First-principles data

Within a learned potential, at 300 K with vibrations, on a structure that the potential relaxed and DFT didn't, Re3C (P6_3/mmc, No. 194) is found to have a MLIP atomic volume at 300 K with phonon contributions of 12.45 Å³/atom.
Within a learned potential, at 300 K with vibrations, on a structure that the potential relaxed and DFT didn't, LiRh2P (Fm-3m, No. 225) is found to have a MLIP atomic volume at 300 K with phonon contributions of 11.67 Å³/atom.